orthorhombic NiSi(001)/anti-bixbyite Mg3P2(110) by r2SCAN+rVV10 with HSE06 band edges (remark: this method failed a lab check: a barrier's change between two metals on one substrate) => electron injection barrier 0.495 eV, hole injection barrier 1.74 eV
cubic ZnSe(110) on cubic K2PtCl6(110) by r2SCAN+rVV10 with HSE06 band edges => hole barrier from ZnSe into K2PtCl6 2.15 eV, electron barrier from K2PtCl6 into ZnSe 1.57 eV
rocksalt BiLa by r2SCAN meta-GGA => r2SCAN-calculated adhesion work W_adh at the interface with MgO(001) 0.26 J/m², MgO(001) interface energy σ_int from r2SCAN DFT 1.34 J/m², r2SCAN ratio of work of adhesion on MgO(001) to work of cohesion 0.26
bcc Na(110)/cubic LaMg(110), fit 4 by r2SCAN+rVV10 => work per unit area to separate the interface into two free surfaces 0.828 J/m², shortest nearest-neighbour distance across the interface 3.23 angstrom, work function of Na minus that of LaMg -0.451 eV
monoclinic Ni3Sn4(100)/trigonal SiO2(10-10) by r2SCAN+rVV10 => shortest nearest-neighbour distance across the interface 2.00 angstrom
β-Ga0.5Al1.5O3/β-Al1.5In0.25Ga0.25O3 heterojunction on β-AlGaO3(−201) by a dielectric-dependent hybrid + spin-orbit coupling => electron barrier from β-Ga0.5Al1.5O3 into β-Al1.5In0.25Ga0.25O3 -0.255 eV, calculated bandgap of β-Ga0.5Al1.5O3 6.93 eV, calculated bandgap of β-Al1.5In0.25Ga0.25O3 6.39 eV
sodalite-type Ca4Al6O13(100)/orthorhombic BaTiO3(100) by r2SCAN+rVV10 => work per unit area to separate the interface into two free surfaces 1.58 J/m², shortest nearest-neighbour distance across the interface 1.82 angstrom, interface dipole -1.38 eV
hexagonal Hf5Ge3(0001)/antifluorite Be2C(111) by r2SCAN+rVV10 => shortest nearest-neighbour distance across the interface 2.12 angstrom, interface dipole 0.302 eV